{"compound": "TiVMo2Pd2", "space_group": "Imma", "method": "r²SCAN", "mean Ti–neighbor distance (14 nearest neighbors) [Å]": 2.865}
{"compound": "Hf7TiMo2Ir6", "space_group": "C2", "method": "r²SCAN", "mean Ti–neighbor distance (14 nearest neighbors) [Å]": 2.977, "mean Hf–neighbor distance (14 nearest neighbors) [Å]": 2.998}